Relaxed structures from a DFT study of an N vacancy near the interface of pseudomorphic Al0.5Ga0.5N on GaN(0001)

They can include metastable forms and reference structures, such as a clean host or a free molecule. Learned potentials proposed many of the starting structures, and made any amorphous part.

A periodic cell (Al40Ga120N159, charge -2, net moment 1 μB), relaxed in r2SCAN:
319
Lattice="12.7344 0 0 0 11.0283 0 0 0 25.6158" pbc="T T T"
N 3.18 1.835 0.69
N 6.368 1.846 0.726
N 9.547 1.841 0.679
N 12.73 1.839 0.727
N 1.578 4.605 0.716
N 7.963 4.602 0.682
N 11.141 4.598 0.729
N 0 7.35 0.679
N 3.188 7.359 0.729
N 6.372 7.366 0.681
N 9.556 7.357 0.727
N 1.59 10.109 0.727
N 4.773 10.117 0.677
N 7.963 10.118 0.726
N 11.141 10.108 0.678
N 4.799 4.615 0.76
Ga 1.595 0.926 1.346
Ga 4.767 0.925 1.331
Ga 7.96 0.93 1.345
Ga 11.135 0.917 1.333
Ga 3.187 3.684 1.315
Ga 9.544 3.678 1.335
Ga 1.59 6.435 1.34
Ga 7.953 6.436 1.336
Ga 11.151 6.436 1.348
Ga 3.189 9.198 1.345
Ga 6.361 9.198 1.333
Ga 9.556 9.197 1.347
Ga 12.729 9.185 1.333
Ga 0.002 3.679 1.354
Ga 6.375 3.689 1.35
Ga 4.787 6.445 1.351
N 1.592 0.923 3.304
N 4.777 0.922 3.297
N 7.962 0.924 3.302
N 11.139 0.919 3.294
N -0.001 3.678 3.311
N 3.184 3.679 3.294
N 6.376 3.678 3.311
N 9.55 3.678 3.296
N 1.592 6.441 3.304
N 4.779 6.446 3.311
N 7.959 6.437 3.297
N 11.146 6.437 3.304
N 3.187 9.198 3.302
N 6.366 9.196 3.294
N 9.553 9.194 3.302
N 12.731 9.191 3.294
Ga 3.185 1.845 3.928
Ga 6.367 1.841 3.933
Ga 9.552 1.842 3.934
Ga 12.732 1.839 3.932
Ga 1.596 4.598 3.928
Ga 4.776 4.599 3.922
Ga 7.961 4.599 3.937
Ga 11.142 4.597 3.933
Ga 0.002 7.356 3.937
Ga 3.185 7.359 3.934
Ga 6.37 7.36 3.936
Ga 9.551 7.355 3.93
Ga 1.591 10.112 3.929
Ga 4.777 10.116 3.934
Ga 7.959 10.114 3.929
Ga 11.144 10.113 3.933
N 3.184 1.841 5.89
N 6.368 1.84 5.893
N 9.551 1.841 5.892
N 12.733 1.839 5.892
N 1.592 4.598 5.89
N 4.776 4.599 5.887
N 7.961 4.599 5.895
N 11.142 4.598 5.892
N -0.001 7.356 5.894
N 3.183 7.356 5.894
N 6.37 7.357 5.894
N 9.551 7.355 5.89
N 1.591 10.111 5.889
N 4.776 10.112 5.893
N 7.959 10.112 5.889
N 11.143 10.112 5.891
Ga 1.592 0.922 6.523
Ga 4.775 0.922 6.523
Ga 7.959 0.922 6.525
Ga 11.143 0.922 6.525
Ga 0.001 3.679 6.523
Ga 3.185 3.68 6.52
Ga 6.366 3.679 6.522
Ga 9.551 3.679 6.526
Ga 1.592 6.435 6.523
Ga 4.776 6.435 6.522
Ga 7.96 6.437 6.526
Ga 11.142 6.436 6.526
Ga 0 9.193 6.525
Ga 3.183 9.193 6.525
Ga 6.368 9.194 6.525
Ga 9.55 9.193 6.524
N 1.592 0.92 8.484
N 4.776 0.921 8.482
N 7.96 0.92 8.486
N 11.143 0.92 8.483
N 0 3.677 8.484
N 3.185 3.678 8.48
N 6.368 3.678 8.484
N 9.552 3.677 8.484
N 1.592 6.435 8.482
N 4.776 6.435 8.484
N 7.96 6.435 8.484
N 11.143 6.435 8.486
N 0 9.192 8.483
N 3.184 9.192 8.486
N 6.368 9.193 8.483
N 9.551 9.192 8.485
Ga -0.001 1.839 9.117
Ga 3.185 1.841 9.113
Ga 6.366 1.839 9.116
Ga 9.552 1.84 9.116
Ga 1.593 4.597 9.113
Ga 4.775 4.596 9.116
Ga 7.96 4.597 9.115
Ga 11.142 4.596 9.118
Ga 0.002 7.354 9.115
Ga 3.183 7.353 9.116
Ga 6.369 7.354 9.115
Ga 9.55 7.353 9.119
Ga 1.591 10.111 9.117
Ga 4.777 10.112 9.115
Ga 7.958 10.11 9.118
Ga 11.144 10.111 9.116
N 3.185 1.84 11.072
N 6.364 1.837 11.078
N 9.552 1.84 11.074
N 12.731 1.837 11.078
N 1.593 4.597 11.072
N 4.772 4.594 11.078
N 7.961 4.597 11.073
N 11.139 4.595 11.079
N 0.001 7.354 11.073
N 3.18 7.351 11.078
N 6.369 7.354 11.073
N 9.548 7.352 11.08
N 1.588 10.108 11.079
N 4.777 10.111 11.073
N 7.956 10.108 11.079
N 11.144 10.111 11.074
Ga 1.592 0.92 11.703
Ga 4.773 0.918 11.713
Ga 7.96 0.92 11.704
Ga 11.14 0.918 11.715
Ga 0.001 3.678 11.703
Ga 3.181 3.676 11.713
Ga 6.368 3.678 11.703
Ga 9.548 3.675 11.715
Ga 1.589 6.432 11.713
Ga 4.776 6.435 11.703
Ga 7.957 6.433 11.715
Ga 11.143 6.435 11.705
Ga 3.184 9.191 11.703
Ga 6.365 9.19 11.714
Ga 9.552 9.192 11.706
Ga 12.731 9.189 11.715
N 1.623 0.937 13.658
N 4.745 0.9 13.682
N 7.992 0.937 13.659
N 11.111 0.9 13.684
N 0.032 3.694 13.658
N 3.152 3.658 13.682
N 6.4 3.695 13.658
N 9.52 3.657 13.684
N 1.56 6.415 13.682
N 7.929 6.415 13.684
N 4.808 6.452 13.658
N 11.175 6.451 13.66
N 3.216 9.208 13.657
N 6.337 9.172 13.684
N 9.583 9.208 13.661
N 12.702 9.171 13.684
Ga 0.001 1.839 14.274
Al 3.184 1.837 14.261
Ga 6.37 1.839 14.273
Al 9.551 1.838 14.265
Al 1.592 4.595 14.261
Ga 4.778 4.596 14.273
Al 7.96 4.595 14.263
Ga 11.144 4.595 14.276
Al 0 7.351 14.264
Ga 3.185 7.353 14.274
Al 6.368 7.352 14.263
Ga 9.553 7.353 14.277
Ga 1.593 10.109 14.274
Al 4.776 10.108 14.262
Ga 7.961 10.11 14.277
Al 11.143 10.108 14.265
N 3.15 1.816 16.153
N 9.517 1.818 16.159
N 0.028 1.854 16.231
N 6.398 1.854 16.23
N 1.558 4.575 16.154
N 4.807 4.612 16.229
N 7.927 4.576 16.157
N 11.172 4.611 16.235
N 6.336 7.333 16.157
N 12.701 7.331 16.158
N 3.213 7.369 16.231
N 9.581 7.369 16.237
N 1.621 10.123 16.232
N 4.742 10.087 16.155
N 7.989 10.126 16.236
N 11.109 10.088 16.16
Al 1.594 0.919 16.794
Ga 4.769 0.912 16.8
Al 7.963 0.922 16.802
Ga 11.134 0.913 16.806
Al 0.006 3.677 16.799
Ga 3.176 3.67 16.799
Al 6.372 3.677 16.797
Ga 9.543 3.671 16.807
Ga 1.585 6.426 16.805
Al 4.78 6.436 16.797
Ga 7.951 6.427 16.805
Al 11.148 6.434 16.802
Al 3.188 9.191 16.8
Ga 6.358 9.185 16.806
Al 9.555 9.192 16.803
Ga 12.726 9.182 16.807
N 1.621 0.935 18.68
N 7.994 0.939 18.693
N 0.037 3.693 18.688
N 3.154 3.653 18.745
N 6.406 3.693 18.683
N 4.81 6.458 18.683
N 11.179 6.451 18.694
N 3.22 9.21 18.691
N 9.585 9.209 18.695
N 4.747 0.897 18.751
N 11.108 0.897 18.763
N 9.519 3.656 18.763
N 1.563 6.41 18.759
N 7.927 6.413 18.762
N 6.334 9.172 18.763
N 12.701 9.165 18.764
Ga 0.009 1.841 19.334
Al 3.178 1.833 19.321
Ga 6.371 1.844 19.337
Al 9.545 1.834 19.337
Al 1.597 4.583 19.338
Ga 4.781 4.598 19.335
Al 7.951 4.59 19.336
Ga 11.154 4.595 19.338
Al 0.001 7.341 19.339
Al 6.36 7.348 19.334
Ga 3.192 7.353 19.337
Ga 9.559 7.354 19.338
Ga 1.6 10.112 19.335
Al 4.769 10.109 19.338
Ga 7.965 10.114 19.338
Al 11.139 10.103 19.337
N 3.14 1.776 21.184
N 9.512 1.816 21.226
N 1.552 4.568 21.212
N 7.925 4.575 21.224
N 6.337 7.339 21.221
N 12.703 7.32 21.228
N 4.739 10.088 21.228
N 11.107 10.084 21.226
N 0.027 1.851 21.289
N 6.392 1.859 21.294
N 4.822 4.626 21.263
N 11.172 4.608 21.293
N 3.214 7.367 21.292
N 9.585 7.37 21.296
N 1.617 10.114 21.289
N 7.99 10.131 21.296
Al 1.596 0.915 21.859
Ga 4.745 0.926 21.868
Al 7.954 0.928 21.869
Ga 11.133 0.913 21.869
Al 0.015 3.677 21.869
Al 6.357 3.689 21.872
Ga 9.538 3.672 21.869
Ga 1.593 6.398 21.872
Al 4.783 6.429 21.866
Ga 7.947 6.428 21.866
Al 11.15 6.429 21.867
Al 3.185 9.186 21.868
Ga 6.354 9.188 21.869
Al 9.553 9.193 21.868
Ga 12.727 9.172 21.868
Ga 3.179 3.635 21.998
N 1.593 0.894 23.747
N 11.098 0.894 23.825
N 4.687 0.95 23.827
N 7.978 0.951 23.761
N 0.007 3.695 23.757
N 6.402 3.715 23.76
N 9.505 3.659 23.825
N 1.579 6.349 23.83
N 7.927 6.427 23.823
N 11.177 6.45 23.76
N 4.834 6.494 23.75
N 12.695 9.138 23.824
N 3.213 9.204 23.761
N 6.325 9.2 23.825
N 9.582 9.215 23.76
Ga 0.009 1.845 24.387
Al 9.538 1.84 24.396
Al 3.075 1.926 24.389
Ga 6.342 1.869 24.387
Al 1.644 4.475 24.425
Ga 4.679 4.589 24.365
Al 7.941 4.602 24.4
Ga 11.14 4.595 24.392
Al 0.013 7.313 24.397
Ga 3.198 7.333 24.388
Al 6.365 7.37 24.399
Ga 9.559 7.358 24.391
Ga 1.589 10.092 24.39
Al 4.749 10.137 24.395
Ga 7.959 10.127 24.39
Al 11.142 10.1 24.396

A periodic cell (Al40Ga120N159, charge -1), relaxed in r2SCAN:
319
Lattice="12.7344 0 0 0 11.0283 0 0 0 25.6158" pbc="T T T"
N 1.648 4.565 0.573
N 0.022 1.833 0.721
N 3.203 1.815 0.729
N 6.397 1.831 0.743
N 9.571 1.833 0.685
N 7.995 4.589 0.698
N 11.173 4.596 0.727
N 0.016 7.343 0.674
N 3.206 7.347 0.729
N 6.388 7.348 0.693
N 9.569 7.35 0.731
N 1.609 10.105 0.729
N 4.793 10.099 0.69
N 7.978 10.103 0.732
N 11.157 10.104 0.685
N 4.847 4.612 0.846
Ga 1.615 0.915 1.349
Ga 11.16 0.915 1.331
Ga 0.052 3.68 1.306
Ga 3.23 3.671 1.319
Ga 9.578 3.669 1.339
Ga 1.614 6.402 1.291
Ga 7.97 6.424 1.342
Ga 11.166 6.434 1.343
Ga 0.015 9.18 1.328
Ga 3.203 9.185 1.344
Ga 6.381 9.178 1.337
Ga 9.573 9.188 1.348
Ga 4.801 0.905 1.351
Ga 7.988 0.914 1.35
Ga 6.419 3.671 1.383
Ga 4.807 6.44 1.363
N 1.606 0.914 3.31
N 4.795 0.911 3.312
N 7.983 0.913 3.311
N 11.159 0.915 3.296
N 0.029 3.678 3.278
N 3.195 3.672 3.298
N 6.403 3.665 3.34
N 9.573 3.67 3.302
N 1.605 6.418 3.269
N 4.793 6.445 3.329
N 7.974 6.429 3.307
N 11.16 6.431 3.301
N 0.014 9.183 3.293
N 3.198 9.188 3.305
N 6.383 9.187 3.303
N 9.569 9.187 3.307
Ga 0.017 1.841 3.92
Ga 3.2 1.837 3.927
Ga 6.388 1.828 3.944
Ga 9.571 1.834 3.934
Ga 1.613 4.591 3.927
Ga 4.794 4.593 3.917
Ga 7.986 4.593 3.945
Ga 11.168 4.59 3.918
Ga 0.021 7.344 3.919
Ga 3.191 7.347 3.924
Ga 9.567 7.348 3.93
Ga 6.385 7.352 3.942
Ga 1.604 10.105 3.928
Ga 4.79 10.102 3.936
Ga 7.975 10.104 3.932
Ga 11.161 10.106 3.929
N 0.01 1.84 5.885
N 3.195 1.836 5.891
N 6.38 1.832 5.903
N 9.563 1.836 5.895
N 1.602 4.594 5.889
N 4.787 4.593 5.888
N 7.976 4.595 5.903
N 11.157 4.593 5.883
N 0.013 7.349 5.883
N 3.188 7.35 5.89
N 6.381 7.352 5.902
N 9.563 7.351 5.892
N 1.601 10.107 5.89
N 4.785 10.105 5.897
N 7.97 10.107 5.894
N 11.154 10.108 5.89
Ga 1.601 0.919 6.517
Ga 4.784 0.916 6.524
Ga 7.971 0.916 6.527
Ga 11.155 0.918 6.52
Ga 0.011 3.675 6.52
Ga 3.196 3.675 6.517
Ga 6.377 3.675 6.521
Ga 9.566 3.675 6.523
Ga 1.601 6.431 6.521
Ga 4.783 6.43 6.517
Ga 7.971 6.433 6.527
Ga 11.155 6.43 6.517
Ga 0.01 9.187 6.518
Ga 3.191 9.187 6.522
Ga 6.378 9.189 6.527
Ga 9.562 9.188 6.522
N 1.594 0.919 8.479
N 4.778 0.918 8.482
N 7.964 0.918 8.487
N 11.147 0.919 8.479
N 0.004 3.676 8.481
N 3.187 3.676 8.478
N 6.371 3.676 8.483
N 9.557 3.676 8.481
N 1.595 6.433 8.479
N 4.778 6.434 8.481
N 7.964 6.434 8.484
N 11.146 6.433 8.479
N 0.003 9.189 8.477
N 3.187 9.19 8.483
N 6.371 9.191 8.484
N 9.554 9.19 8.483
Ga 0.002 1.838 9.114
Ga 3.187 1.839 9.111
Ga 6.369 1.838 9.115
Ga 9.556 1.839 9.114
Ga 1.597 4.596 9.111
Ga 4.777 4.595 9.113
Ga 7.964 4.595 9.112
Ga 11.145 4.595 9.115
Ga 0.004 7.353 9.111
Ga 3.185 7.351 9.114
Ga 6.37 7.353 9.113
Ga 9.554 7.352 9.116
Ga 1.593 10.109 9.112
Ga 4.779 10.11 9.114
Ga 7.961 10.108 9.118
Ga 11.147 10.11 9.111
N 3.183 1.841 11.067
N 6.362 1.838 11.074
N 9.549 1.841 11.069
N 12.728 1.838 11.072
N 1.591 4.599 11.067
N 4.77 4.596 11.072
N 7.957 4.598 11.069
N 11.136 4.596 11.073
N 3.178 7.353 11.073
N 6.366 7.356 11.069
N 9.544 7.353 11.074
N 12.733 7.356 11.067
N 1.586 10.11 11.071
N 4.775 10.112 11.07
N 7.953 10.109 11.077
N 11.141 10.112 11.067
Ga 1.59 0.922 11.7
Ga 4.77 0.92 11.714
Ga 7.956 0.922 11.705
Ga 11.136 0.92 11.713
Ga 3.178 3.677 11.712
Ga 6.364 3.679 11.703
Ga 9.543 3.677 11.713
Ga 12.732 3.679 11.701
Ga 1.586 6.435 11.712
Ga 4.773 6.436 11.702
Ga 7.952 6.434 11.714
Ga 11.139 6.437 11.701
Ga 3.181 9.194 11.702
Ga 6.361 9.191 11.716
Ga 9.548 9.193 11.704
Ga 12.729 9.193 11.712
N 1.615 0.941 13.65
N 4.736 0.905 13.679
N 7.98 0.941 13.657
N 11.1 0.905 13.676
N 0.02 3.698 13.652
N 3.142 3.662 13.675
N 6.388 3.698 13.654
N 9.506 3.662 13.677
N 1.551 6.422 13.676
N 7.917 6.419 13.68
N 4.798 6.455 13.652
N 11.163 6.457 13.651
N 3.207 9.215 13.654
N 6.326 9.175 13.681
N 9.572 9.213 13.656
N 12.694 9.18 13.676
Al 3.174 1.842 14.262
Ga 6.357 1.844 14.281
Al 9.54 1.842 14.264
Ga 12.726 1.84 14.27
Al 1.581 4.601 14.259
Ga 4.766 4.6 14.275
Al 7.945 4.599 14.266
Ga 11.13 4.601 14.27
Ga 3.179 7.359 14.274
Al 6.356 7.356 14.267
Ga 9.54 7.357 14.277
Al 12.722 7.36 14.258
Ga 1.585 10.116 14.277
Al 4.766 10.115 14.268
Ga 7.949 10.114 14.28
Al 11.132 10.114 14.264
N 1.539 4.585 16.149
N 12.681 7.345 16.148
N 3.137 1.824 16.152
N 9.501 1.823 16.156
N 0.016 1.855 16.222
N 6.381 1.862 16.236
N 4.788 4.618 16.227
N 7.904 4.581 16.159
N 11.149 4.621 16.221
N 6.316 7.336 16.16
N 3.205 7.379 16.226
N 9.562 7.376 16.232
N 1.61 10.134 16.231
N 4.729 10.098 16.161
N 7.972 10.131 16.235
N 11.094 10.096 16.156
Al 1.585 0.93 16.805
Ga 4.749 0.923 16.817
Al 7.947 0.927 16.806
Ga 11.12 0.921 16.807
Ga 3.159 3.678 16.803
Al 6.347 3.686 16.813
Ga 9.522 3.677 16.806
Al 12.714 3.681 16.78
Ga 1.568 6.446 16.788
Al 4.763 6.435 16.811
Ga 7.932 6.434 16.812
Al 11.13 6.443 16.797
Al 3.175 9.2 16.807
Ga 6.342 9.187 16.815
Al 9.54 9.199 16.804
Ga 12.713 9.196 16.808
N 7.975 0.941 18.696
N 1.615 0.953 18.695
N 3.115 3.671 18.746
N 6.365 3.704 18.703
N 12.725 3.693 18.657
N 1.539 6.448 18.729
N 4.787 6.445 18.701
N 11.157 6.463 18.686
N 3.202 9.22 18.697
N 9.569 9.216 18.695
N 4.721 0.912 18.771
N 11.092 0.908 18.762
N 9.489 3.662 18.759
N 7.903 6.42 18.766
N 6.315 9.17 18.771
N 12.688 9.191 18.762
Ga 6.356 1.85 19.348
Al 9.527 1.841 19.338
Ga 12.728 1.852 19.334
Al 1.538 4.617 19.279
Al 7.922 4.595 19.34
Ga 11.124 4.606 19.33
Ga 3.175 7.361 19.342
Ga 9.536 7.361 19.34
Al 12.71 7.365 19.328
Al 4.752 10.116 19.344
Ga 7.947 10.115 19.345
Al 11.121 10.117 19.338
Al 3.159 1.867 19.361
Ga 4.731 4.589 19.388
Al 6.332 7.343 19.354
Ga 1.589 10.132 19.35
N 1.41 4.654 21.108
N 9.501 1.821 21.228
N 3.14 1.853 21.244
N 7.889 4.576 21.223
N 6.296 7.313 21.245
N 12.663 7.37 21.216
N 4.729 10.092 21.23
N 11.09 10.102 21.227
N 0.022 1.866 21.293
N 6.392 1.853 21.299
N 4.737 4.579 21.34
N 11.119 4.625 21.285
N 3.2 7.371 21.299
N 9.556 7.377 21.296
N 7.973 10.122 21.302
N 1.618 10.151 21.313
Al 12.696 3.701 21.835
Ga 1.547 6.445 21.831
Ga 4.75 0.929 21.867
Al 7.952 0.919 21.875
Ga 11.127 0.926 21.867
Al 1.613 0.962 21.892
Al 6.334 3.676 21.891
Ga 9.506 3.677 21.871
Al 4.743 6.386 21.915
Ga 7.926 6.422 21.875
Al 11.127 6.448 21.86
Al 3.181 9.193 21.876
Ga 6.338 9.17 21.876
Al 9.544 9.197 21.87
Ga 12.717 9.21 21.869
Ga 2.958 3.74 22.046
N 12.717 3.701 23.734
N 4.796 0.854 23.82
N 8.021 0.914 23.768
N 11.132 0.902 23.826
N 1.708 1.005 23.791
N 6.499 3.667 23.762
N 9.53 3.651 23.829
N 4.793 6.345 23.805
N 1.542 6.441 23.795
N 7.934 6.403 23.833
N 11.178 6.467 23.756
N 6.337 9.125 23.834
N 3.231 9.195 23.769
N 9.598 9.21 23.764
N 12.717 9.198 23.828
Al 1.584 4.588 24.23
Ga 6.403 1.834 24.394
Al 9.565 1.832 24.398
Ga 0.037 1.855 24.38
Al 3.344 1.916 24.449
Al 7.98 4.585 24.411
Ga 11.139 4.608 24.387
Ga 3.207 7.315 24.385
Al 6.342 7.287 24.408
Al 0 7.367 24.389
Ga 9.554 7.356 24.391
Ga 1.632 10.142 24.391
Al 4.789 10.079 24.402
Ga 7.965 10.09 24.392
Al 11.151 10.115 24.399
Ga 4.74 4.306 24.483

A periodic cell (Al40Ga120N159, charge -1), relaxed in r2SCAN:
319
Lattice="12.7344 0 0 0 11.0283 0 0 0 25.6158" pbc="T T T"
N 4.713 4.565 0.593
N 3.154 1.783 0.749
N 6.344 1.828 0.722
N 9.524 1.829 0.685
N 12.706 1.821 0.748
N 1.532 4.595 0.747
N 7.928 4.59 0.676
N 11.108 4.585 0.743
N 3.163 7.341 0.725
N 6.35 7.342 0.675
N 9.536 7.346 0.731
N 12.71 7.336 0.691
N 1.569 10.083 0.743
N 4.757 10.093 0.685
N 7.944 10.104 0.733
N 11.122 10.094 0.688
Ga 4.752 0.896 1.341
Ga 7.937 0.919 1.344
Ga 11.109 0.902 1.339
Ga 3.138 3.649 1.295
Ga 6.315 3.68 1.29
Ga 9.509 3.664 1.338
Ga 1.564 6.423 1.343
Ga 4.754 6.395 1.289
Ga 7.934 6.423 1.329
Ga 3.174 9.177 1.347
Ga 6.342 9.175 1.33
Ga 9.537 9.184 1.35
Ga 12.706 9.167 1.341
Ga 1.56 0.892 1.374
Ga 12.697 3.66 1.374
Ga 11.128 6.423 1.355
N 1.567 0.903 3.328
N 4.763 0.905 3.308
N 7.941 0.913 3.304
N 11.117 0.906 3.305
N 3.164 3.666 3.283
N 6.339 3.674 3.269
N 9.524 3.666 3.301
N 12.707 3.663 3.328
N 1.573 6.43 3.311
N 4.761 6.414 3.269
N 7.941 6.424 3.293
N 11.126 6.425 3.314
N 3.172 9.181 3.309
N 6.348 9.178 3.295
N 9.534 9.183 3.309
N 12.712 9.177 3.306
Ga 3.168 1.831 3.921
Ga 6.347 1.838 3.918
Ga 9.53 1.83 3.935
Ga 12.709 1.824 3.942
Ga 1.577 4.585 3.922
Ga 4.751 4.583 3.914
Ga 7.929 4.586 3.917
Ga 11.116 4.586 3.937
Ga 3.174 7.338 3.919
Ga 6.345 7.338 3.915
Ga 9.531 7.343 3.93
Ga 12.719 7.343 3.941
Ga 1.575 10.092 3.937
Ga 4.762 10.1 3.934
Ga 7.939 10.101 3.926
Ga 11.125 10.1 3.938
N 3.171 1.833 5.888
N 6.356 1.837 5.885
N 9.538 1.832 5.895
N 12.719 1.83 5.902
N 1.579 4.588 5.889
N 4.762 4.589 5.882
N 7.942 4.589 5.883
N 11.126 4.59 5.898
N 3.176 7.344 5.886
N 6.353 7.345 5.881
N 9.537 7.347 5.893
N 12.721 7.346 5.901
N 1.58 10.099 5.898
N 4.765 10.103 5.895
N 7.946 10.104 5.89
N 11.13 10.103 5.898
Ga 1.582 0.912 6.521
Ga 4.764 0.916 6.515
Ga 7.944 0.915 6.52
Ga 11.129 0.913 6.528
Ga 3.172 3.67 6.516
Ga 6.352 3.672 6.518
Ga 9.534 3.672 6.521
Ga 12.722 3.671 6.522
Ga 1.583 6.426 6.518
Ga 4.764 6.425 6.518
Ga 7.944 6.427 6.516
Ga 11.129 6.428 6.525
Ga 3.174 9.181 6.522
Ga 6.356 9.182 6.518
Ga 9.537 9.185 6.523
Ga 12.723 9.184 6.527
N 1.586 0.917 8.484
N 4.77 0.918 8.477
N 7.952 0.917 8.482
N 11.136 0.917 8.486
N 3.178 3.675 8.477
N 6.36 3.675 8.48
N 9.543 3.675 8.481
N 12.728 3.675 8.484
N 1.587 6.431 8.479
N 4.77 6.431 8.48
N 7.952 6.431 8.477
N 11.136 6.431 8.486
N 3.178 9.187 8.483
N 6.362 9.187 8.478
N 9.544 9.188 8.484
N 12.728 9.189 8.485
Ga 3.18 1.837 9.11
Ga 6.36 1.836 9.113
Ga 9.545 1.837 9.113
Ga 12.729 1.836 9.115
Ga 1.588 4.594 9.111
Ga 4.768 4.593 9.114
Ga 7.954 4.595 9.111
Ga 11.136 4.593 9.115
Ga 3.178 7.349 9.114
Ga 9.543 7.35 9.115
Ga 6.363 7.351 9.111
Ga 12.731 7.351 9.114
Ga 1.586 10.107 9.116
Ga 4.771 10.109 9.109
Ga 7.952 10.107 9.114
Ga 11.138 10.108 9.116
N -0.001 1.839 11.075
N 3.186 1.842 11.068
N 6.365 1.839 11.073
N 9.554 1.841 11.07
N 1.595 4.598 11.068
N 4.774 4.596 11.073
N 7.963 4.598 11.068
N 11.142 4.596 11.075
N 0.003 7.356 11.07
N 3.182 7.353 11.074
N 6.37 7.356 11.067
N 9.55 7.353 11.075
N 1.59 10.111 11.076
N 4.778 10.113 11.066
N 7.958 10.11 11.074
N 11.146 10.113 11.072
Ga 1.595 0.923 11.705
Ga 4.774 0.921 11.711
Ga 7.962 0.923 11.702
Ga 11.143 0.921 11.716
Ga 0.004 3.679 11.704
Ga 3.183 3.677 11.713
Ga 6.37 3.679 11.701
Ga 9.552 3.678 11.713
Ga 1.591 6.434 11.713
Ga 4.778 6.437 11.702
Ga 7.959 6.435 11.711
Ga 11.146 6.436 11.704
Ga 0 9.191 11.716
Ga 3.186 9.195 11.703
Ga 6.366 9.193 11.711
Ga 9.554 9.194 11.704
N 1.631 0.945 13.657
N 4.75 0.908 13.676
N 8 0.944 13.653
N 11.122 0.907 13.682
N 0.041 3.7 13.657
N 3.161 3.665 13.677
N 6.408 3.7 13.653
N 9.531 3.664 13.678
N 1.568 6.42 13.678
N 7.937 6.423 13.675
N 4.814 6.46 13.654
N 11.184 6.457 13.657
N 3.222 9.217 13.656
N 6.343 9.182 13.676
N 9.591 9.216 13.656
N 12.712 9.178 13.683
Ga 0.012 1.846 14.284
Al 3.192 1.846 14.265
Ga 6.375 1.843 14.273
Al 9.561 1.844 14.263
Al 1.602 4.602 14.265
Ga 4.786 4.603 14.273
Al 7.971 4.603 14.257
Ga 11.156 4.602 14.28
Al 0.011 7.358 14.267
Ga 3.19 7.362 14.275
Al 6.377 7.362 14.257
Ga 9.563 7.36 14.276
Ga 1.601 10.12 14.283
Al 4.782 10.119 14.265
Ga 7.969 10.117 14.276
Al 11.153 10.116 14.267
N 7.948 4.588 16.146
N 6.352 7.35 16.147
N 3.163 1.831 16.156
N 9.533 1.827 16.155
N 0.046 1.866 16.242
N 6.408 1.859 16.226
N 1.575 4.585 16.156
N 4.823 4.625 16.227
N 11.194 4.621 16.237
N 12.719 7.341 16.161
N 3.221 7.383 16.228
N 9.598 7.379 16.231
N 1.633 10.141 16.24
N 4.753 10.105 16.157
N 8.003 10.136 16.231
N 11.125 10.099 16.16
Al 1.616 0.937 16.819
Ga 4.775 0.929 16.818
Al 7.977 0.932 16.801
Ga 11.15 0.923 16.812
Al 0.028 3.691 16.817
Ga 3.192 3.683 16.81
Al 6.395 3.686 16.785
Ga 9.562 3.68 16.805
Ga 1.6 6.432 16.818
Ga 7.966 6.44 16.799
Al 11.165 6.446 16.805
Al 4.795 6.457 16.786
Ga 0.007 9.193 16.814
Al 3.201 9.205 16.806
Ga 6.37 9.202 16.806
Al 9.57 9.203 16.803
N 1.655 0.962 18.713
N 8.012 0.952 18.69
N 0.072 3.711 18.711
N 6.445 3.699 18.662
N 4.83 6.494 18.664
N 11.2 6.465 18.695
N 3.234 9.227 18.695
N 9.602 9.222 18.693
N 4.749 0.924 18.775
N 11.129 0.909 18.767
N 3.186 3.679 18.758
N 9.548 3.667 18.757
N 1.582 6.414 18.776
N 7.946 6.431 18.752
N 6.348 9.199 18.76
N 12.721 9.178 18.77
Al 9.564 1.846 19.339
Ga 6.389 1.857 19.337
Ga 4.832 4.631 19.291
Al 7.982 4.606 19.323
Ga 11.178 4.609 19.342
Ga 3.208 7.37 19.339
Al 6.382 7.374 19.325
Ga 9.579 7.367 19.338
Ga 1.617 10.129 19.346
Al 4.78 10.13 19.349
Ga 7.983 10.129 19.339
Al 11.156 10.114 19.343
Ga 0.026 1.854 19.352
Al 3.199 1.881 19.385
Al 1.637 4.592 19.382
Al 0.021 7.352 19.351
N 9.528 1.825 21.228
N 7.975 4.593 21.208
N 4.934 4.692 21.189
N 12.726 7.324 21.24
N 6.368 7.38 21.21
N 4.742 10.118 21.24
N 11.122 10.09 21.232
N 0.038 1.859 21.303
N 3.158 1.89 21.287
N 6.407 1.868 21.291
N 1.624 4.554 21.284
N 11.204 4.62 21.292
N 3.227 7.383 21.293
N 9.605 7.381 21.294
N 1.635 10.139 21.297
N 8.007 10.146 21.295
Al 6.418 3.702 21.834
Al 4.819 6.474 21.836
Al 1.606 0.938 21.889
Al 7.967 0.938 21.871
Ga 11.143 0.917 21.88
Ga 4.753 0.955 21.903
Al 0.032 3.678 21.887
Ga 9.569 3.681 21.87
Ga 1.613 6.402 21.905
Ga 7.965 6.444 21.858
Al 11.165 6.437 21.873
Ga 0.007 9.18 21.877
Al 3.194 9.201 21.877
Ga 6.366 9.218 21.872
Al 9.565 9.201 21.87
Ga 3.345 3.778 22.05
N 6.449 3.695 23.726
N 4.84 6.519 23.726
N 1.548 0.847 23.768
N 7.968 0.945 23.763
N 11.08 0.878 23.835
N 9.494 3.652 23.825
N 12.667 3.672 23.765
N 7.925 6.428 23.817
N 11.166 6.442 23.767
N 12.682 9.112 23.832
N 3.204 9.193 23.77
N 6.319 9.21 23.829
N 9.573 9.21 23.764
N 4.651 0.963 23.858
N 1.574 6.305 23.86
Ga 4.721 4.579 24.146
Al 9.525 1.833 24.399
Ga 12.719 1.826 24.402
Ga 6.329 1.858 24.38
Al 7.946 4.602 24.391
Ga 11.106 4.592 24.401
Al 0.006 7.289 24.407
Ga 3.186 7.319 24.383
Al 6.366 7.377 24.39
Ga 9.554 7.357 24.391
Ga 1.57 10.059 24.401
Al 4.734 10.139 24.402
Ga 7.953 10.126 24.393
Al 11.133 10.086 24.402
Al 2.969 1.902 24.467
Al 1.556 4.373 24.466
